First-principles data

DFT-PBEsol gives InP (F-43m, cubic) (in tension along [111], other stresses relaxed) (remark: not checked against measurements) an engineering tensile strain at peak stress of 17.5 %.
DFT-PBEsol gives LiTaO3 (R3c) (LiNbO3-type structure, in tension along [10-10], other stresses relaxed) (remark: not checked against measurements) an engineering tensile strain at peak stress of 9.3 %.
RPBE gives Ru (Fm-3m) (in tension along [111], other stresses relaxed) (remark: not checked against measurements; in r2SCAN an instability sets in before the peak) an engineering tensile strain at peak stress of 20 %.
DFT-r2SCAN predicts that Al (Fm-3m) (in tension along [211], other stresses relaxed) (remark: not checked against measurements; in r2SCAN an instability sets in before the peak) has an engineering tensile strain at peak stress of 17.5 %.
DFT-r2SCAN gives CoSi2 (Fm-3m, cubic) (fluorite-type structure, in tension along [100], other stresses relaxed) (remark: not checked against measurements; run without spin, though a magnetic state lies lower at the highest stress; in r2SCAN an instability sets in before the peak) an engineering tensile strain at peak stress of 57.5 %.
DFT-PBEsol gives Si3N4 (P63/m) (β-Si3N4-type structure, in tension along [10-11], other stresses relaxed) (remark: not checked against measurements; the crystal gives way abruptly) an engineering tensile strain at peak stress of 25 %.
DFT-r2SCAN gives SrTiO3 (Pm-3m, cubic) (cubic perovskite structure, in tension along [100], other stresses relaxed) (remark: not checked against measurements; in r2SCAN the structure is unstable, or nearly so, even before it's strained; earlier instabilities weren't tested) an engineering tensile strain at peak stress of 22.5 %.
DFT-r2SCAN predicts that LiNbO3 (R3c, rhombohedral) (LiNbO3-type structure, in tension along [0001], other stresses relaxed) (remark: not checked against measurements; in r2SCAN an instability sets in before the peak) has an engineering tensile strain at peak stress of 20 %.
RPBE predicts that Ga2O3 (C2/m, monoclinic) (β-gallia-type structure, axes b < c < a, β = 104°, in tension along [001], other stresses relaxed) (remark: not checked against measurements; the functionals may not fail in the same way; the crystal gives way abruptly) has an engineering tensile strain at peak stress of 11.6 %.
r²SCAN+rVV10 gives BN (P63/mmc) (layered hexagonal structure, in tension along [0001], other stresses relaxed) (remark: not checked against measurements) an engineering tensile strain at peak stress of 15 %.
RPBE gives GaN (P63mc, hexagonal) (wurtzite structure, in tension along [10-10], other stresses relaxed) (remark: not checked against measurements) an engineering tensile strain at peak stress of 16.5 %.
DFT-PBEsol predicts that TaN (P-6m2, hexagonal) (WC-type structure, in tension along [2-1-10], other stresses relaxed) (remark: not checked against measurements) has an engineering tensile strain at peak stress of 25 %.
RPBE gives Ta (Im-3m, cubic) (in tension along [221], other stresses relaxed) (remark: not checked against measurements; in r2SCAN an instability sets in before the peak) an engineering tensile strain at peak stress of 30 %.
DFT-PBEsol predicts that BAs (F-43m, cubic) (in tension along [111], other stresses relaxed) (remark: not checked against measurements) has an engineering tensile strain at peak stress of 15 %.
DFT-r2SCAN gives NiSi (Pnma, orthorhombic) (MnP-type structure, axes b < a < c, in tension along [100], other stresses relaxed) (remark: not checked against measurements; not well converged with the k-mesh, so an early peak may not be real; the crystal gives way abruptly) an engineering tensile strain at peak stress of 4.1 %.
DFT-r2SCAN gives Pd2Al3 (P-3m1, trigonal) (D513 structure, in tension along [0001], other stresses relaxed) (remark: not checked against measurements) an engineering tensile strain at peak stress of 17.5 %.
DFT-r2SCAN predicts that Pd (Fm-3m, cubic) (in tension along [110], other stresses relaxed) (remark: not checked against measurements; a lower, probably false magnetic state was set aside; run without spin, though a magnetic state lies lower at the highest stress) has an engineering tensile strain at peak stress of 10 %.
DFT-PBEsol predicts that Nb (Im-3m, cubic) (in tension along [100], other stresses relaxed) (remark: not checked against measurements; in r2SCAN an instability sets in before the peak) has an engineering tensile strain at peak stress of 17.5 %.
RPBE gives InSb (F-43m, cubic) (in tension along [100], other stresses relaxed) (remark: not checked against measurements) an engineering tensile strain at peak stress of 30 %.
DFT-PBEsol gives HfO2 (P21/c, monoclinic) (baddeleyite structure, axes a < b < c, β = 100°, in tension along [101], other stresses relaxed) (remark: not checked against measurements) an engineering tensile strain at peak stress of 6.2 %.
RPBE predicts that C (Fd-3m, cubic) (in tension along [100], other stresses relaxed) (remark: not checked against measurements) has an engineering tensile strain at peak stress of 37.5 %.
DFT-r2SCAN predicts that AlN (P63mc, hexagonal) (wurtzite structure, in tension along [0001], other stresses relaxed) (remark: not checked against measurements) has an engineering tensile strain at peak stress of 15.8 %.
DFT-r2SCAN predicts that Ir (Fm-3m, cubic) (in tension along [211], other stresses relaxed) (remark: not checked against measurements; in r2SCAN an instability sets in before the peak) has an engineering tensile strain at peak stress of 12.5 %.
DFT-PBEsol predicts that Fe (Im-3m, cubic) (in tension along [100], other stresses relaxed) (remark: not checked against measurements; functionals differ widely for this metal) has an engineering tensile strain at peak stress of 18.6 %.